Calculated properties

formula & symmetry & functional & result \\
\hline
Nb$_{2}$VW & Fm$\bar{3}$m & r2SCAN & density of states at the Fermi energy including spin-orbit interaction 0.94 per eV per atom; cohesive energy including spin-orbit coupling 6.23 eV atom⁻¹ \\
La$_{2}$YRhPd$_{2}$Sn$_{3}$ & Amm2 & r2SCAN & density of states at the Fermi energy including spin-orbit interaction 0.36 per eV per atom \\
Sc$_{2}$WMn$_{3}$ & C2/m & r2SCAN & density of states at the Fermi energy including spin-orbit interaction 0.89 per eV per atom; cohesive energy including spin-orbit coupling 4.21 eV atom⁻¹ \\
MgNi$_{2}$Sn$_{4}$ & R$\bar{3}$m & r2SCAN & density of states at the Fermi energy including spin-orbit interaction 0.33 per eV per atom \\
La5Au2In & I4/mcm & r2SCAN & density of states at the Fermi energy including spin-orbit interaction 0.96 per eV per atom \\
PdPtAgB & R3m & r2SCAN & density of states at the Fermi energy including spin-orbit interaction 0.21 per eV per atom \\
La$_{3}$Pd$_{4}$Pt$_{2}$Si$_{6}$ & P4mm & r2SCAN & density of states at the Fermi energy including spin-orbit interaction 0.49 per eV per atom \\
Ca$_{3}$Au$_{2}$Ge$_{4}$ & C2/m & r2SCAN & density of states at the Fermi energy including spin-orbit interaction 0.40 per eV per atom \\
Pt$_{2}$Ag$_{6}$Au & C2/m & r2SCAN & density of states at the Fermi energy including spin-orbit interaction 0.28 per eV per atom \\
Ta$_{2}$PtGa$_{3}$ & P6$_{3}$/mmc & r2SCAN & density of states at the Fermi energy including spin-orbit interaction 0.30 per eV per atom \\
In5Bi2 & C2/m & r2SCAN+rVV10 & density of states at the Fermi energy including spin-orbit interaction 0.48 per eV per atom \\
Ti2RuIr & P4/mmm & r2SCAN & density of states at the Fermi energy including spin-orbit interaction 0.68 per eV per atom; cohesive energy including spin-orbit coupling 6.31 eV atom⁻¹ \\
Ag$_{5}$Au$_{2}$Zn$_{12}$ & C2/m & r2SCAN & density of states at the Fermi energy including spin-orbit interaction 0.23 per eV per atom \\
SrRhIrSn$_{2}$ & P4/nmm & r2SCAN & density of states at the Fermi energy including spin-orbit interaction 0.46 per eV per atom \\
ZrPt$_{5}$Ga & P4/mmm & r2SCAN & density of states at the Fermi energy including spin-orbit interaction 0.32 per eV per atom \\
BaAu$_{12}$ & I4/mmm & r2SCAN & density of states at the Fermi energy including spin-orbit interaction 0.24 per eV per atom \\